DFT results

compound, symmetry, system, functional, remark, result
pristine Ru(0001), -, "O atom (in C9H10O3Ru; bonded to C and Ru) of reacted tricarbonyl(2,3-dimethylbutadiene)ruthenium (split into C8H10O2Ru (on Ru) and CO (on Ru)), coverage 0.99 per nm²", r2SCAN+rVV10, other products may be lower, bonded O–C distance 1.24 Å; bonded O–Ru distance 2.30 Å; height relative to the topmost heavy atom of the surface before adsorption 2.5 Å
gaseous CdH2⁻, -, "doublet, anion of: cadmium dihydride", ωB97X-D3(BJ), the ion is at best metastable, "ω_harm (mode 1 of 3, numbered by increasing wavenumber) 304 cm-1; ω_harm (mode 2 of 3, numbered by increasing wavenumber) 1471 cm-1; ω_harm (mode 3 of 3, numbered by increasing wavenumber) 1493 cm-1"
beta-Ga₂O₃, -, "Zn substituting for Ga (Zn(Ga)), charge +1, spin 1, on the Ga site with 4 O at a mean 1.84 Å, about Cs symmetry, nucleus: O with 2 Ga at 1.91 to 2.04 Å and 1 Zn at 2.01 Å, with the most spin, mean of 2 alike", HSE06, -, a_iso(¹⁷O) -35.2 MHz; ¹⁷O dipolar hyperfine coupling T (A∥ = a_iso + 2T) -55.5 MHz; electric quadrupole interaction constant eQV_zz/h of O-17 -9.56 MHz; asymmetry parameter of the electric-field-gradient (EFG) tensor 0.31; integrated spin magnetization in the atom's Voronoi volume 0.710 electrons; N_s↑ − N_s↓ in the atom's PAW sphere 0.014 electrons
the reaction 3 MoO2I2(g) → Mo(s) + 2 MoOI3(g) + 2 O2(g), -, -, ωB97M-V with measured sublimation enthalpies, this method missed its lab check, reaction enthalpy at 298 K 7.72 eV
the aqueous cleavage of the Si-N bond of Si(NHSiH3)3-NH2 (a cluster model of silicon nitride) by HF2⁻, -, "3 further explicit waters, etchant at 1 mol/L, associative path", PBE0-D3(BJ)/SMD//B3LYP-D4, this method missed its lab check; the change with temperature is unreliable; ωB97M-V's Si-N barriers are far below those from measured etch rates, "log₁₀(k_TST/s⁻¹) per bond (80 °C, [etchant] = 1 M) 4.8"
dissociation of adsorbed SiIN(CH₃)₂ into SiN(CH₃)₂* and I* on Si-terminated TaSi₂(10-12), -, -, harmonic transition-state theory on rev-vdW-DF2, this method missed its lab check on barriers; the surface itself rearranges, log10 of the reverse reaction rate per site in s⁻¹ at unit coverages and 300 °C 4.7
bare Cu(111) surface, -, "HfCl4 adsorbed on a full inhibitor layer of CF3COOH (bound by CF3COOH → C2O2F3* + ½ H2; 6.1 per nm²), less one molecule per cell,, 1.48 nm² cell", transition-state theory on r2SCAN+rVV10, not checked against measurements; it binds more strongly between the inhibitors; rates may be too high at low temperature; with estimated vibrations, "E_a(molecular desorption, 250 °C) in the Arrhenius rate law 0.59 eV; base-10 logarithm of the Arrhenius A factor for non-dissociative desorption in s⁻¹ at 250 °C 16.5; log10(k_des/s⁻¹) for molecular desorption at 150 °C 9.4; log10(k_des/s⁻¹) for molecular desorption at 250 °C 10.8; log10(k_des/s⁻¹) for molecular desorption at 350 °C 11.7"
a single Mo adatom on W(110) with Mo in a quarter of its top layer, -, -, transition-state theory on PBEsol with r2SCAN+rVV10's prefactor, not checked against measurements; the added element's arrangement is assumed, "surface-diffusion hop rate per path, lowest-barrier direction, 25 °C 0.12 s⁻¹; surface-diffusion hop rate per path, lowest-barrier direction, 100 °C 54 s⁻¹; surface-diffusion hop rate per path, lowest-barrier direction, 250 °C 59000 s⁻¹; surface-diffusion hop rate per path, lowest-barrier direction, 400 °C 2.9e+06 s⁻¹"
amorphous SiO2 with 4.1 OH per nm², -, "reaction CHO2* + H2 → HCOOH + H* at a full inhibitor layer of HCOOH (bound by HCOOH + OH* → CHO2* + H2O; 4.1 per nm²), 1.45 nm² cell", optB88-vdW//r2SCAN+rVV10, r2SCAN+rVV10 missed its lab check on layers' densities and losses; one patch of a glass that a learned potential made; the slab has a lower form, "energy barrier with respect to the adsorbed state 1.26 eV; transition-state energy relative to the separated reactants 1.13 eV; ΔE_rxn (separated reactants → adsorbed products) 0.41 eV; ΔE, separated reactants → separated products 0.99 eV; E_des of the gaseous product 0.57 eV"
Al₃Lu, #221, Lu antisite on the Al site (Lu(Al)), r2SCAN + dilute-defect thermodynamics, not checked against measurements, Arrhenius formation energy at 300 °C at exact stoichiometry 2.24 eV; Arrhenius formation energy at 300 °C in Al-rich material (0.2 at.% excess Al) 3.99 eV; Arrhenius formation energy at 300 °C in Lu-rich material (0.2 at.% excess Lu) 0.00 eV
"a stack of α-In2Se3-type In2S3 (fourfold side up), α-In2Se3-type In2S3 (fourfold side down) and α-In2Se3-type In2S3 (fourfold side down) (bottom to top) in AcBbA BcCaB CaAbC stacking", -, "sites lettered from the bottom, anions in capitals", HSE06 on r2SCAN+rVV10 geometries, not checked against measurements, E_v relative to the top-surface vacuum level (maximum at k = 0.25 × ΓM from Γ) -7.749 eV; VBM weight on layer 1 from the bottom 0.00 %; VBM weight on layer 2 from the bottom 0.00 %; VBM weight on layer 3 from the bottom 100 %; conduction band edge at Γ with respect to the vacuum level above the slab -7.586 eV; contribution of layer 1 from the bottom to the conduction band minimum 48 %
wurtzite GaN with Li on 4.17% of the cation sites and Hf on 8.33% of the cation sites, -, "stress-free, one quasi-random Ga42Hf4Li2N48 cell", HSE06, not checked against measurements, kt² 3.0 %
V_O–2H complex near the interface of a-Al₂O₃ on a-InGaZn₄O₇, -, 0.7 Å into the amorphous Al2O3 from interface 1, HISS, one site in one model; a metastable level in HSE06; the same calculation in HSE06 missed its lab check, "ε(+1/0) − E_VBM, a-InGaZn₄O₇ 0.71 eV"
diamond cubic Si, -, "substitutional Mg (Mg(Si)), charge 0, spin 1, about C3v symmetry, nucleus: Si with 4 Si at 2.32 to 2.36 Å, 2.32 Å from the atom with the most spin, mean of 3 alike", HSE06, -, integrated spin magnetization in the atom's Voronoi volume 0.012 electrons; N_s↑ − N_s↓ in the atom's PAW sphere -0.001 electrons; N_p↑ − N_p↓ in the atom's PAW sphere 0.002 electrons; d-orbital spin population in the atom's PAW sphere 0.003 electrons
amorphous InGaZnO₄ with a low mass density of 5.53 g cm⁻³, -, "O atom (bonded to 1 In, 1 Ga and 1 Zn; 3.28 Å from the defect) at an O vacancy holding two H (charge +2; as one H on metal and a hydroxyl; the missing O was bonded to 3 In and 1 Ga; nearest metals Ga at 1.9 Å, In at 2.3 Å, In at 2.4 Å, In at 2.6 Å and In at 3.5 Å)", HSE06 on r2SCAN geometries, such values missed their lab check; a learned potential made the glass; includes a lasting rearrangement of the glass, ¹⁷O C_Q 4.28 MHz
reaction of Si(OH)F₂-OH with H₃PO₄ in water that breaks the Si-O bond, -, "3 further explicit waters, etchant at 1 mol/L, associative path", r2SCAN-D4/SMD//B3LYP-D4, this method missed its lab check; the change with temperature is unreliable, "log₁₀(k_TST/s⁻¹) per bond (80 °C, [etchant] = 1 M) 6.9; log₁₀(k_TST/s⁻¹) per bond (160 °C, [etchant] = 1 M) 6.0"
pristine surface of amorphous Al₂O₃, -, "Hf atom (bonded to 4 Cl, and to 2 O of the surface) of intact adsorbed HfCl4, coverage 0.90 per nm²", r2SCAN+rVV10, "one small patch, and a learned potential made the glass; at best metastable, as a reacted form is lower", d_min(Hf–Cl) 2.35 Å; maximum Hf–Cl bond length 2.58 Å; shortest Hf–O bond length to the surface 2.13 Å; d_max(Hf–O) to the surface 2.14 Å; height relative to the topmost heavy atom of the surface before adsorption 1.5 Å
"Pca2₁ Hf₀.₅Zr₀.₅O₂ with 6.25% Fe on cation sites, compensated by vacancies on 1.56% of O sites", -, "stress-free, one quasi-random Hf15Zr15Fe2O63 cell, single domain, axis 1 the long one and 3 along the polarization as counted from fluorite", r2SCAN+rVV10, not checked against measurements, piezoelectric constant e33 -1.75 C/m2; piezoelectric constant e31 -2.20 C/m2; piezoelectric constant e32 -1.96 C/m2; piezoelectric constant e15 -0.32 C/m2; piezoelectric constant e24 0.63 C/m2
the gas-phase dissociative ionization e⁻ + Zr(OMe)4(CO) → Zr(OMe)4⁺ + CO + 2 e⁻, -, -, PBE0-D3(BJ)//ωB97X-D3(BJ), not checked against measurements, thermodynamic threshold energy at 0 K 8.93 eV
antipolar orthorhombic (Pbca) HfO2, -, "clamped to the polar phase's (101) plane at 0% biaxial strain, in its own lowest orientation", HSE06 on r2SCAN+rVV10 geometries, not checked against measurements, energy relative to the polar orthorhombic Pca2_1 film -14.2 meV per formula unit
SiO/Al₃Sc(111) with mixed Al/Sc termination, -, -, r2SCAN+rVV10//rev-vdW-DF2, the same calculation in rev-vdW-DF2 missed its lab check, "adsorption energy ΔE_ads (exothermic negative) -2.96 eV; reaction energy to form it from the gases H₂O, SiH₄ and H₂ -1.21 eV"
the gas-phase dissociation Cu(CNMe)⁻ (in loosely held pieces) → Cu + CNMe⁻ (as loosely held pieces), -, CNMe: methyl isocyanide, ωB97M-V//ωB97X-D3(BJ), not checked against measurements, fragmentation energy at 0 K 1.78 eV
LiTaO₃, #161, "LiNbO3-type structure, in shear on (0001) along [2-1-10], other stresses relaxed", HSE06 on r2SCAN geometries, on a coarse k-mesh that may miss the band edges, band gap at the r2SCAN maximum stress 5.46 eV
one Ir adatom on freestanding intact graphene with the in-plane lattice expanded by 4% biaxially, -, -, rev-vdW-DF2 on r2SCAN+rVV10 geometries, the same calculation in r2SCAN+rVV10 missed its lab check, "maximum binding energy over all sites, relative to the free atom (positive = bound) 1.83 eV; energy at the top of the pass-through barrier, relative to the atom far from the sheet 3.14 eV"